- tetragonal CdSiAs2(101)/half-Heusler TaRuSb(110) junction: r2SCAN+rVV10 W_sep 1.76 J m⁻², shortest nearest-neighbour distance across the interface 2.45 Å, interface dipole potential 0.31 eV